{"compound": "Na₂O₆S₂", "space_group": "Pnnm, #58", "method": "DFT-PBE", "ρ [g/cm³]": 2.31, "energy relative to the most stable decomposition products [meV per atom]": 21, "crystal binding energy relative to isolated atoms [eV per atom]": 4.27}